Relaxed structures from a DFT study of these cases:
- cleavage on the (111) plane of CoAl (Pm-3m)
- the (111) surface of CoAl (Pm-3m)

They can include metastable forms, forms that only their symmetry keeps from distorting, and reference structures, such as a clean host or a free molecule. Many lattices were held, and may come from another functional. Learned potentials proposed many of the starting structures, and made any amorphous part.

A slab (10 Al and 10 Co atoms), relaxed in r2SCAN with the first 6 atoms held:
20
Lattice="3.9878 0 0 1.9939 3.4535 0 0 0 28" pbc="T T F"
Al 0 0 11.948
Co 3.988 2.303 12.762
Al 1.994 1.151 13.576
Co 0 0 14.39
Al 3.988 2.303 15.204
Co 1.994 1.151 16.018
Co 2.003 1.146 6.412
Al 2.001 3.45 7.049
Co 3.994 2.299 7.87
Al 1.999 1.149 8.701
Co 1.998 3.452 9.532
Al 3.991 2.301 10.298
Co 1.996 1.151 11.15
Al 3.987 0.001 16.841
Co 3.986 2.304 17.637
Al 1.992 1.152 18.471
Co 3.986 0.001 19.237
Al 3.985 2.304 20.189
Co 1.991 1.153 20.826
Al 3.984 0.003 21.711

A slab (20 Al and 20 Co atoms), relaxed in r2SCAN with the first 12 atoms held:
40
Lattice="3.9878 0 0 0 6.907 0 0 0 28" pbc="T T F"
Al 0 0 11.948
Al 1.994 3.453 11.948
Co 0 2.302 12.762
Co 1.994 5.756 12.762
Al 1.994 1.151 13.576
Al 0 4.605 13.576
Co 0 0 14.39
Co 1.994 3.453 14.39
Al 0 2.302 15.204
Al 1.994 5.756 15.204
Co 1.994 1.151 16.018
Co 0 4.605 16.018
Co 1.994 1.151 6.409
Co 0 4.605 6.409
Al 0 0 7.046
Al 1.994 3.453 7.046
Co 0 2.302 7.867
Co 1.994 5.756 7.867
Al 1.994 1.151 8.699
Al 0 4.605 8.699
Co 0 0 9.53
Co 1.994 3.453 9.53
Al 0 2.302 10.295
Al 1.994 5.756 10.295
Co 1.994 1.151 11.148
Co 0 4.605 11.148
Al 0 0 16.842
Al 1.994 3.453 16.842
Co 0 2.302 17.638
Co 1.994 5.756 17.638
Al 1.994 1.151 18.473
Al 0 4.605 18.473
Co 0 0 19.238
Co 1.994 3.453 19.238
Al 0 2.302 20.191
Al 1.994 5.756 20.191
Co 1.994 1.151 20.829
Co 0 4.605 20.829
Al 0 0 21.714
Al 1.994 3.453 21.714
